First-principles data

Task: estimate the r2SCAN+rVV10 result for a Sr₂ZnN₂ (110)/InSe (0001) (P6₃/mmc) junction.
Answer: work of separation 0.39 J/m², shortest distance across 3.26 Å and interface dipole -0.85 eV

Q: What does r2SCAN+rVV10 give for a TiO₂ (112) (I4₁/amd)/La₂Sn₂O₇ (100) junction?
A: The work of separation is 1.46 J/m², the shortest distance across is 1.87 Å and the interface dipole is 1.16 eV.

Q: What does r2SCAN+rVV10 give for a TaO₂ (100)/FeP₂ (001) junction (remark: this method failed a lab check: work of separation)?
A: The work of separation is 2.03 J/m².

Q: What does r2SCAN+rVV10 give for Al (111) on N-terminated Ta₂N (1̄21̄1) (ε-Fe2N structure) (remark: this method failed its lab check)?
A: The work of separation is 2.56 J/m², the work of adhesion (at most twice the metal's surface energy) is 2.06 J/m² and the contact angle is 0 degrees.